Calculated properties

At the r2SCAN+rVV10 level, Tl2ZrBr5F [I4mm] shows a cell volume per atom of 30.1 Å3/atom.